Computed values

Calculations on RhSeSO8 (Cm) (at 4 GPa) with LDA yield a largest spin moment on one atom of 0.514 μB.